Simulation summary

HfZrAu2 [Pmmm] | PET-OMAD-S (machine-learned potential) | shear modulus (Hill average) 39.03 GPa | Young's modulus (Hill average) 107.0 GPa | Poisson's ratio (Hill average) 0.370 | longitudinal speed of sound in a polycrystal 3.589 km/s | transverse speed of sound in a polycrystal 1.628 km/s | elastic Debye temperature 205.8 K
CoCu7 [Fm-3m] | HSE06 hybrid DFT (remark: not the ground state; doubtful) | shear modulus (Hill average) 56.75 GPa | Young's modulus (Hill average) 148.2 GPa | elastic constant C11 171.2 GPa | elastic constant C12 105.5 GPa | elastic constant C44 81.77 GPa | Poisson's ratio (Hill average) 0.306
Sc6IrRu3Tl2 [I4mm] | PET-OMat-S (machine-learned potential) | shear modulus (Hill average) 47.45 GPa | Young's modulus (Hill average) 122.0 GPa | highest zone-centre vibration of the computed cell 306.4 cm⁻¹ | energy of mixing from Sc3Ru2Tl and Sc3Ir2Tl in the P4/mmm structure -9.261 meV/atom | Poisson's ratio (Hill average) 0.286 | longitudinal speed of sound in a polycrystal 4.283 km/s
In2Al2AsSb3 [Pmm2] | vdW-DF2 | shear modulus (Hill average) 21.67 GPa | Young's modulus (Hill average) 54.15 GPa | Poisson's ratio (Hill average) 0.250 | Vickers hardness (empirical estimate) 3.272 GPa | longitudinal speed of sound in a polycrystal 3.828 km/s | transverse speed of sound in a polycrystal 2.211 km/s
Sc2HfCdC [P4/mmm] | PET-OMAD-S (machine-learned potential) | shear modulus (Hill average) 75.00 GPa | Young's modulus (Hill average) 182.9 GPa | elastic constant C11 202.0 GPa | elastic constant C12 49.87 GPa | elastic constant C13 55.73 GPa | elastic constant C33 258.8 GPa
ScPtPd2 [P4/mmm] | MACE-MPA-0 (machine-learned potential) | shear modulus (Hill average) 65.94 GPa | Young's modulus (Hill average) 173.2 GPa | elastic constant C11 213.7 GPa | elastic constant C12 120.7 GPa | elastic constant C13 124.3 GPa | elastic constant C33 223.8 GPa
HfSi2C3 [Pmm2] | DFT (PBEsol) | shear modulus (Hill average) 69.34 GPa | Young's modulus (Hill average) 185.3 GPa | Poisson's ratio (Hill average) 0.336 | longitudinal speed of sound in a polycrystal 6.711 km/s | transverse speed of sound in a polycrystal 3.336 km/s
Pd | PET-OMAD-S (machine-learned potential) | shear modulus (Hill average) 32.33 GPa | Young's modulus (Hill average) 92.18 GPa | elastic constant C11 219.8 GPa | elastic constant C12 198.9 GPa | elastic constant C44 65.59 GPa | Poisson's ratio (Hill average) 0.425; vs experimental value: shear modulus 43 GPa (polycrystal, coarse-grained, fully dense), Young's modulus 124 GPa (in tension), C11 227.1 GPa (fcc, 298 K), C12 173 GPa (fcc), C44 72 GPa (fcc, 300 K), Poisson's ratio 0.39 (fcc)
B2CTe [I-42d] | SevenNet-l3i5 (machine-learned potential) (remark: doubtful: it relaxed to a cell whose proportions differ from the given one's by over 8%) | shear modulus (Hill average) 75.76 GPa | Young's modulus (Hill average) 203.0 GPa | elastic constant C11 334.3 GPa | elastic constant C12 141.5 GPa | elastic constant C13 178.4 GPa | elastic constant C33 247.3 GPa
Mg2CrSO8 [Amm2] | DFT (PBEsol) | shear modulus (Hill average) 45.53 GPa | Young's modulus (Hill average) 111.4 GPa | highest zone-centre vibration of the computed cell 1153 cm⁻¹ | energy of mixing from MgCrO4 and MgSO4 in the Cmcm structure 8.023 meV/atom | Poisson's ratio (Hill average) 0.223 | longitudinal speed of sound in a polycrystal 6.405 km/s
SiO2 [P1] | DFT (PBEsol) | shear modulus (Hill average) 20.05 GPa | Young's modulus (Hill average) 53.23 GPa | Poisson's ratio (Hill average) 0.328 | longitudinal speed of sound in a polycrystal 6.371 km/s | transverse speed of sound in a polycrystal 3.226 km/s; vs experimental value: SiO2 (amorphous): shear modulus 31.1 GPa, Poisson's ratio 0.164, longitudinal speed of sound 5.9 km/s; SiO2 (amorphous, fused quartz): Young's modulus 70 GPa, transverse speed of sound 3764 m/s
HfZr3C [Pm-3m] | PET-OMAD-S (machine-learned potential) | shear modulus (Hill average) 57.42 GPa | Young's modulus (Hill average) 149.3 GPa | elastic constant C11 211.7 GPa | elastic constant C12 81.24 GPa | elastic constant C44 52.73 GPa | Poisson's ratio (Hill average) 0.300
BaB2HfO6 [R-3] | PET-MAD-S 1.6 (machine-learned potential) | shear modulus (Hill average) 38.51 GPa | Young's modulus (Hill average) 102.2 GPa | elastic constant C11 241.7 GPa | elastic constant C12 75.32 GPa | elastic constant C13 70.51 GPa | elastic constant C33 88.13 GPa
CaHg3F8 [Pm-3m] | DFT (PBEsol) | shear modulus (Hill average) 18.89 GPa | Young's modulus (Hill average) 53.21 GPa | highest zone-centre vibration of the computed cell 368.4 cm⁻¹ | energy of mixing from CaF2 and HgF2 in the Fm-3m structure 0.227 meV/atom | Poisson's ratio (Hill average) 0.409 | longitudinal speed of sound in a polycrystal 3.952 km/s
Y3IrNi2 [P4/mmm] | MACE-MPA-0 (machine-learned potential) | shear modulus (Hill average) 32.51 GPa | Young's modulus (Hill average) 87.25 GPa | elastic constant C11 140.4 GPa | elastic constant C12 71.97 GPa | elastic constant C13 63.68 GPa | elastic constant C33 148.9 GPa
ZrV5C6 [P4/mmm] | PET-MAD-S 1.6 (machine-learned potential) | shear modulus (Hill average) 150.9 GPa | Young's modulus (Hill average) 371.4 GPa | elastic constant C11 419.3 GPa | elastic constant C12 166.7 GPa | elastic constant C13 92.12 GPa | elastic constant C33 525.0 GPa
SrSbAsO6 [P312] | SevenNet-0 (machine-learned potential) | shear modulus (Hill average) 46.40 GPa | Young's modulus (Hill average) 120.2 GPa | elastic constant C11 218.4 GPa | elastic constant C12 96.60 GPa | elastic constant C13 51.38 GPa | elastic constant C33 111.5 GPa
Bi2Br4ICl [Cm] | MACE-MPA-0+D3(BJ) (machine-learned potential) | shear modulus (Hill average) 5.41 GPa | Young's modulus (Hill average) 13.62 GPa | Poisson's ratio (Hill average) 0.260
CdAlInS4 [I-4] | PET-OMat-S (machine-learned potential) | shear modulus (Hill average) 9.73 GPa | Young's modulus (Hill average) 23.47 GPa | highest zone-centre vibration of the computed cell 420.3 cm⁻¹ | energy of mixing from CdIn2S4 and CdAl2S4 in the I4/m structure 5.183 meV/atom | Poisson's ratio (Hill average) 0.206 | longitudinal speed of sound in a polycrystal 2.742 km/s
Li2RbPSe3S [Cm] | PET-OMat-S (machine-learned potential) | shear modulus (Hill average) 11.82 GPa | Young's modulus (Hill average) 30.38 GPa | highest zone-centre vibration of the computed cell 497.9 cm⁻¹ | energy of mixing from Li2RbPS4 and Li2RbPSe4 in the I-42m structure 2.674 meV/atom | Poisson's ratio (Hill average) 0.285 | longitudinal speed of sound in a polycrystal 3.496 km/s
ZnHg5Se4Te2 [P3m1] | optPBE-vdW | shear modulus (Hill average) 10.59 GPa | Young's modulus (Hill average) 29.12 GPa | elastic constant C11 51.07 GPa | elastic constant C12 34.26 GPa | elastic constant C13 27.40 GPa | elastic constant C33 69.57 GPa
ordered Ba0.5Sr0.5Ni2 [Immm] | DFT (PBEsol) | shear modulus (Hill average) 32.53 GPa | Young's modulus (Hill average) 84.37 GPa | Poisson's ratio (Hill average) 0.297 | longitudinal speed of sound in a polycrystal 4.208 km/s | transverse speed of sound in a polycrystal 2.262 km/s | elastic Debye temperature 277.0 K
Cs2PdS2 [Immm] | PET-OMAD-S (machine-learned potential) | shear modulus (Hill average) 16.82 GPa | Young's modulus (Hill average) 43.32 GPa | Poisson's ratio (Hill average) 0.288 | longitudinal speed of sound in a polycrystal 3.297 km/s | transverse speed of sound in a polycrystal 1.799 km/s | elastic Debye temperature 197.0 K
LuSbO4 [C2/m] | SevenNet-l3i5 (machine-learned potential) | shear modulus (Hill average) 40.84 GPa | Young's modulus (Hill average) 111.1 GPa | Poisson's ratio (Hill average) 0.359 | longitudinal speed of sound in a polycrystal 5.305 km/s | transverse speed of sound in a polycrystal 2.485 km/s | elastic Debye temperature 337.0 K
Ga3Al3P4Bi2 [Pmm2] | PET-MAD-S 1.6 (machine-learned potential) | shear modulus (Hill average) 37.71 GPa | Young's modulus (Hill average) 94.73 GPa | Poisson's ratio (Hill average) 0.256 | longitudinal speed of sound in a polycrystal 4.861 km/s | transverse speed of sound in a polycrystal 2.784 km/s | elastic Debye temperature 320.8 K
Ti2Ru3IrAl2 [I-4m2] | PET-MAD-S 1.6 (machine-learned potential) | shear modulus (Hill average) 114.2 GPa | Young's modulus (Hill average) 287.5 GPa | elastic constant C11 346.5 GPa | elastic constant C12 150.3 GPa | elastic constant C13 100.0 GPa | elastic constant C33 396.5 GPa
Mg2LaS3 [P-3m1] | PET-OMat-S (machine-learned potential) | shear modulus (Hill average) 39.03 GPa | Young's modulus (Hill average) 99.14 GPa | elastic constant C11 117.9 GPa | elastic constant C12 44.57 GPa | elastic constant C13 50.49 GPa | elastic constant C33 120.3 GPa
BiSbIn2S6 [Pm] | DFT (PBEsol) | shear modulus (Hill average) 13.89 GPa | Young's modulus (Hill average) 35.27 GPa | highest zone-centre vibration of the computed cell 293.6 cm⁻¹ | energy of mixing from BiInS3 and SbInS3 in the P21/m structure 0.320 meV/atom | Poisson's ratio (Hill average) 0.270 | longitudinal speed of sound in a polycrystal 2.948 km/s
In3Ga2B2As7 [R3m] | PET-OMAD-S (machine-learned potential) | shear modulus (Hill average) 31.19 GPa | Young's modulus (Hill average) 80.91 GPa | elastic constant C11 101.4 GPa | elastic constant C12 46.15 GPa | elastic constant C13 38.68 GPa | elastic constant C33 154.9 GPa
MgHg4Se2Te3 [R3m] | MACE-MPA-0 (machine-learned potential) | shear modulus (Hill average) 13.61 GPa | Young's modulus (Hill average) 36.32 GPa | elastic constant C11 60.84 GPa | elastic constant C12 28.58 GPa | elastic constant C13 21.98 GPa | elastic constant C33 61.95 GPa
VMoC2 [R3m] | SevenNet-0 (machine-learned potential) | shear modulus (Hill average) 73.67 GPa | Young's modulus (Hill average) 204.7 GPa | elastic constant C11 371.0 GPa | elastic constant C12 235.5 GPa | elastic constant C13 283.3 GPa | elastic constant C33 474.4 GPa
SrRh2As2 [P3221] | PET-MAD-S 1.6 (machine-learned potential) | shear modulus (Hill average) 32.17 GPa | Young's modulus (Hill average) 87.12 GPa | elastic constant C11 134.1 GPa | elastic constant C12 89.08 GPa | elastic constant C13 72.00 GPa | elastic constant C33 160.5 GPa